tetragonal NbTi$_2$CN$_2$(110) surface (I4mm), film 4.3 angstroms in thickness | GGA-PBEsol | E$_{surf}$: 1.65 J/m^2